Simulation summary

compound; case; functional; remark; result
amorphous InGaZnO4 with 6.9 OH per nm²; band of the O-H stretch of OH bonded to Ga (one mode per cell) at the reacting site before the step O-H* + TiCl4 → O-TiCl3* + HCl, 1.2 nm² cell; r2SCAN+rVV10; one small patch, and a learned potential made the glass; "bond length averaged over the stretching bonds 0.961 Å; Cartesian interatomic force constant along the bond 50.2 eV/Å²"
α-cristobalite SiO2(101) with 4.9 single silanols per nm²; band of the O-H stretch of weakly hydrogen-bonded OH bonded to Si (one mode per cell) at the reacting site before the step Si-O-H* + HfCl4 → Si-O-HfCl3* + HCl (earlier: SiCl4 binds at O-H and loses Cl as HCl, then H2O replaces the grafted group's Cl with OH, releasing HCl (three times)), 1.6 nm² cell; DFT (PBEsol); -; bond length averaged over the stretching bonds 0.977 Å
β-Si3N4(0001) surface terminated with 6.0 NH2 and 6.0 NH per nm²; band of the antisymmetric Si-N stretch of N bonded to Hf and two Si (one mode per cell) at the reacting site before the step N-H* + N-HfCl3* → (N)2HfCl2* + HCl (earlier: HfCl4 binds at N-H and loses Cl as HCl), cell area 1.5 nm²; DFT (PBEsol); -; bond length averaged over the stretching bonds 1.708 Å
Ir(111) with no preadsorbed species; band of the antisymmetric C-H stretch of CH3 bonded to Si (6 modes per cell) at the reacting site after the step SiHMe3 → SiMe3* + H*, cell area 1.0 nm²; r2SCAN+rVV10; the product may have lower forms; "bond length averaged over the stretching bonds 1.097 Å; Cartesian interatomic force constant along the bond 29.4 eV/Å²"